DFT results

formula; space group; method; heat of formation [eV atom⁻¹]
Mg2Ga4O2S5Cl2; P-3m1, #164; DFT-r2SCAN; -1.44
Li3Ru2IrAl6; P-3m1, #164; DFT-r2SCAN; -0.60